First-principles data

According to HSE06-D3(BJ)//r²SCAN+rVV10, the etch step (*Si)SiH2Cl + HCl(g) → *SiH + SiH2Cl2(g) (HCl breaking the last Si-Si back bond) on Si(111), with one H on each top Si atom (1.15 nm² cell) (remark: its k-points omit Γ, so the gap may be too wide) has an E_LUMO of the reacted slab (E_vac = 0, any gas product removed) of -3.42 eV.